First-principles data

With HISS, we obtain for Ag6 S2 Se1 (space group I4/mmm, tetragonal) a calculated band gap of 0.00 eV.